First-principles data

formula & symmetry & case & functional & remark & electron band mass [mₑ] \\
\hline
As2Be3PRbZn & Pmm2 & - & PBEsol+D3(BJ)+U & - & 0.23 \\
CsHgNaO2 & I4mm & - & TASK & - & 0.96 \\
Br3Cl3GeNaSc & P1 & - & LAK & doubtful & 6.01 \\
Al4As3Bi & Amm2 & - & DFT-r2SCAN & doubtful & 0.15 \\
NbIrSi & F-43m & - & DFT-HSE06 & - & 0.24 \\
Ca2O6PbTi & Fm-3m & - & DFT-PBEsol & - & 0.39 \\
H2La2SeTe & P-6m2 & - & TASK & - & 0.38 \\
As2CaZn2 & P-3m1 & -1% biaxial strain in the (0001) plane & DFT-r2SCAN & - & 0.30 \\
AlGaInN3 & Cm & - & DFT-PBEsol & - & 0.16 \\
Cd2MgO8Zn5 & P3m1 & - & AK13 & - & 0.32 \\
Al4C2SSe & I-4 & - & DFT-PBEsol & - & 0.31 \\
Se3TeZn4 & Cm & - & DFT-r2SCAN & doubtful: this method may have relaxed the cell to another structure than the given one & 0.18 \\